Simulation summary

According to HSE, a (0001) thin film of Mg4IrCu2 (around 14 Å in thickness, indices relative to the ordered structure's axes, outermost Mg exchanged for Al) has an E_vac − E_F of 4.42 eV.
At the BEEF-vdW level, an indium substitutional on tungsten in D019 WCo3 (substituted fraction x = 1/6) shows a N(E) within ~0.4 eV of E_F of 1.019 states/eV per atom, a spin polarization P close to the Fermi level of -12.10 %, a total spin magnetic moment of the cell of 6.265 μB and a maximum spin magnetic moment on a single atom of 0.444 μB.